Computed values

At the r2SCAN meta-GGA level, monoclinic InB₅O₈(OH)₂ (No. 5) shows a highest infrared-active longitudinal optical mode frequency of 2245 1/cm.
At the r2SCAN meta-GGA level, NdBi2O4I (P4/mmm) (remark: 4f levels left out) shows an energy above the convex hull of 0.0 meV/atom, a mass per unit volume of 8.11 g/cc and a SOC-corrected formation energy of -1.943 eV atom⁻¹.